Simulation summary

Calculations on the reaction SiH2I2* → SiH2I* + I* on Si-terminated NbSi2(10-12) precovered with 7.8 CH3O per nm² (1.53 nm² cell) with harmonic transition-state theory on r2SCAN+rVV10//rev-vdW-DF2 (remark: the same calculation in rev-vdW-DF2 missed its lab check on clean surfaces' barriers; the saddle has no imaginary mode on a rigid slab; the surface itself rearranges; the layer rearranges into a higher form than its reference, and a lower one may exist; any barrier to entering the layer is left out) yield a log10 γ (reaction probability per gas-phase collision with the surface, no blocking by the layer, 300 °C) of -27.4.